First-principles data

r²SCAN+rVV10 predicts that SrLa2Sb2 [No. 127] has a density of 6.01 g/cm³.

r2SCAN gives Hf3GeC2 [No. 194] a resistivity times mean free path along worst axis of 18.1 ×10⁻¹⁶ Ω m².

r2SCAN gives CaAl2O4 [No. 11] an elastic constant (C46) of 0.3 GPa.

r2SCAN gives VIr2Pt [P4/mmm] a field gradient Vzz (V) of 0.67 ×10²¹ V/m², a field gradient's asymmetry (V) of 0.00, a quadrupole coupling size (V) of 0.846 MHz and a highest NQR line (V) of 0.181 MHz.

r2SCAN predicts that Nb2VFe3 [R-3m] has a plasma frequency of 2.41 eV, a rms Fermi velocity of 2.28 ×10⁵ m/s, a resistivity times mean free path of 21.3 ×10⁻¹⁶ Ω m², a lowest plasma frequency of 1.74 eV, a highest plasma frequency of 2.68 eV and a resistivity times mean free path along best axis of 18.1 ×10⁻¹⁶ Ω m².

r2SCAN gives HfRuP [No. 62] a states at the Fermi level per eV per atom of its element (Hf 5d) of 0.66, a states at the Fermi level per eV per atom of its element (Ru 4d) of 0.83 and a states at the Fermi level per eV per atom of its element (P 3p) of 0.16.

r2SCAN predicts that KTeO2F [No. 14] has a volume of 18 Å³ per atom.

r²SCAN+U gives HoCrO4 [No. 98] a site moments without 4f moments (Cr) of 0.80 μB.

r²SCAN+rVV10 shifted to the HSE06 gap predicts that KLiThBr6 [No. 163] has a refractive index at 589 nm (across c) of 1.80 and a refractive index at 589 nm (along c) of 1.78.

r2SCAN gives FeBeSi [I4mm] a field gradient Vzz (Fe) of -8.42 ×10²¹ V/m², a field gradient's asymmetry (Fe) of 0.00, a field gradient Vzz (Be) of -0.13 ×10²¹ V/m², a field gradient's asymmetry (Be) of 0.00, a quadrupole coupling size (Be) of 0.166 MHz and a highest NQR line (Be) of 0.083 MHz.

r2SCAN gives Ti3NbAl2 [P-3m1] a nearest neighbours (Ti–Al) of 2.65 Å and a nearest neighbours (Ti–Nb) of 2.74 Å.

r²SCAN+SOC predicts that Bi4V2O11 [No. 14] has a valence spin splitting of 0.00 meV, a valence spin splitting coefficient α of 0.00 eV Å, a conduction spin splitting of 0.00 meV and a conduction spin splitting coefficient α of 0.00 eV Å.